Simulation summary

compound  symmetry  theory  result
Ca2Nb2O7  #36  r2SCAN  lowest ω_opt(Γ) (< 0 if imaginary) 55.76 cm^-1
NaSnAs  #156  PET-MAD-S 1.6 (machine-learned potential)  C44 13.52 GPa; Poisson's ratio (Voigt–Reuss–Hill average) 0.261; isotropic aggregate V_P 3.603 km s⁻¹; transverse elastic wave velocity in the polycrystal 2.050 km s⁻¹; Θ_D (elastic) 225.7 K